compound & space group & system & method & remark & WF [eV] \\
\hline
Sc$_2$ZrO (11$\bar{2}$0) surface & P6$_3$/mmc & 4.7 Å thick film & HISS & - & 3.17 \\
TaWSi4 & P4/mmm & (110) surface, 9.1 Å film & r2SCAN+SOC & - & 4.23 \\
CaZnSn (110) surface & F$\bar{4}$3m & 11.7 Å thick film & sX-LDA & doubtful: this k-mesh is coarse for a metal & 3.63 \\
Pd8CuIn2 & - & (100) film, about 13 Å thick (on the ordered crystal's own axes), with Ag for the outermost In & SG4 & - & 4.57 \\
BaAuO$_2$ (11$\bar{2}$0) surface & P6$_3$/mmc & 8.4 Å thick film & r2SCAN meta-GGA & - & 4.62 \\
Pt$_4$Cu (110) surface & I4/m & 8.6 Å thick film & DFT (PBEsol) & - & 5.50 \\
AuCu3In & Imma & (001) surface, 6.4 Å film & r2SCAN meta-GGA & - & 4.15 \\
Hf4ZrS4Se6 & - & Sb substituting for Se (site 4 of 6) in a sheet, 16.7% Sb & vdW-DF-cx & - & 5.65 \\